Calculated properties

AlAs (F-43m) at a substitutional Ge doping level of 6.8×10²⁰ cm⁻³ (As-site dopant fraction x = 3.12%), non-SOC calculation, ordered array of neutral impurities, host at its undoped r2SCAN lattice constants
functional: TASK on r2SCAN geometries
remark: not checked against measurements
EV − EF (undoped host with the same number of holes in jellium): 0.144 eV

Cu [Fm-3m], Zn-F pair (Zn on Cu's site and F on Cu's site), 108-site supercell
functional: r2SCAN
remark: not checked against measurements; only an order of magnitude, with no vibrational entropy
base-10 logarithm of the mass-action constant for pair formation at 100 °C (dilute solution, concentrations per host atom): 1.7
base-10 logarithm of the mass-action constant for pair formation at 400 °C (dilute solution, concentrations per host atom): 1.2

C [Fd-3m], O on C's site next to O on C's site, charge +1, spin 1/2, about Cs symmetry
functional: HSE06
net spin magnetization summed over all C sites: 0.89 electrons
net spin magnetization summed over all O sites: 0.11 electrons

aminated monoclinic HfO2(001), with 3.8 bridging NH2 and 3.8 bridging OH per nm², Hf atom (in C8H25HfN4; bonded to 4 N, and to O and N of the surface) of reacted Hf(NMe2)4 (turned into C8H25HfN4 (with H from the slab, on N and O)), coverage 0.95 per nm²
functional: r2SCAN ΔSCF on r2SCAN+rVV10 geometries
remark: not checked against measurements; the surface is metastable, as it has a lower form; other products may be lower; less sure for a transition metal in a compound
ΔBE(Hf 4f7/2) vs. Hf bound to 4 N in Hf(NMe2)4(g): -0.18 eV
initial-state Hf 4f7/2 CLS referenced to Hf bonded to 4 N in Hf(NMe2)4 vapor: 0.73 eV
ΔEFS, final-state Hf 4f7/2 shift relative to Hf with 4 N neighbors in free Hf[N(CH3)2]4: -0.91 eV

Si2H6 on Ni/Si-terminated NiSi(111) with 6.9 preadsorbed Cl atoms/nm², in-plane cell area 1.16 nm²
functional: optB88-vdW//rev-vdW-DF2
remark: the same calculation in rev-vdW-DF2 missed its lab check on clean surfaces; an adsorbed state may be short-lived; it binds differently on the clean surface
shift in adsorption energy vs. the clean surface (positive if weaker): -0.18 eV

polar orthorhombic (Pca21) Hf0.5Zr0.5O2 with Sr on 3.12% of the cation sites and W on 3.12% of the cation sites, fully relaxed, single Hf15Zr15SrWO64 SQS
functional: r2SCAN+rVV10
effective number of nearest neighbors of Sr: 6.8
mean interatomic distance from Sr to its bonded neighbors: 2.381 Å
effective number of nearest neighbors of Hf: 6.7
mean interatomic distance from Hf to its bonded neighbors: 2.132 Å
effective number of nearest neighbors of Zr: 6.6
mean interatomic distance from Zr to its bonded neighbors: 2.142 Å

nickel monoaluminide (NiAl) [Pm-3m, No. 221], H atom adsorption on the (110) surface, (5 4 -1) vicinal slab, no reconstruction, steps ∥ [1-11], terraces 10.5 Å across, 1 H/9.9 Å of step, mid-terrace adsorption with 2-fold bonding to terrace Ni
functional: PBEsol
remark: converged only to about 0.04 eV
work-function shift Δφ with respect to the clean surface: -0.03 eV

IGZO (InGaZnO4) [P2/m, No. 10], Al_{Ga}–F_{i}, no cation disorder, net spin moment per supercell 1 μB in charge state 0 and 0 μB in charge state -1
functional: HSE06 + one-dimensional multiphonon theory
remark: the carrier changes its orbital on the way; depends on where the coupling is taken; such values missed their lab check badly, and real capture can be far faster
direct multiphonon-emission cross section for conduction-band electron capture at 300 K, q = 0: 2.9e-17 cm²
direct multiphonon-emission cross section for conduction-band electron capture at 150 K, q = 0: 2e-17 cm²
direct multiphonon-emission cross section for conduction-band electron capture at 450 K, q = 0: 3.3e-17 cm²
Cn (300 K, direct multiphonon capture, defect charge q = 0 before capture): 6.8e-10 cm³/s
activation energy of the electron capture cross-section near 300 K, charge state 0: 0.01 eV

SiMe4 adsorbed on fluorinated anatase TiO2(101), with 5.2 terminal F and 5.2 bridging F per nm², molecular adsorption, coverage 0.86 nm⁻²
functional: r2SCAN+rVV10
adsorbate net charge from Bader analysis: 0.04 e
vacuum-level change caused by the adsorbate: -0.08 eV

α-cristobalite SiO2(101) surface with 4.9 single silanol groups per nm², surface O atom (bonded to H and Si, and to Al of the adsorbate; donating an H bond to O; 0.1 Å below the adsorbate-free surface's top heavy atom) beside intact adsorbed AlI3, areal coverage of 0.61 per square nanometer
functional: PBEsol ΔSCF on r2SCAN+rVV10 geometries
remark: its lab check passed, but had no case like this
EB(O 1s) (adsorbate-free surface E_vac = 0, calibrated to one experimental line): 539.74 eV
O 1s binding energy shift relative to the substrate peak: 1.80 eV

an α-In2Se3-type monolayer of In2SSe2 (Se-In-S-In-Se from the bottom), in a form that is polar, but stacked as AbBaC, on its own relaxed lattice
functional: r2SCAN
remark: not checked against measurements
E − E_polar: 7.32 meV per 5-atom cell

(111) face of silicon with all top-layer atoms singly terminated by OH, etch step (*Si)3Si(OH) + H2O(g) + H2O(g) → (*Si)2Si(OH)2 + *SiH + H2O(g) (H2O breaking the Si-Si back bond, with a second H2O as the proton's relay), simulation cell of 1.15 nm²
functional: HSE06-D3(BJ)//r2SCAN+rVV10
remark: not checked against measurements; a better way to the gas may need less
energy required to desorb the volatile reaction product: 0.76 eV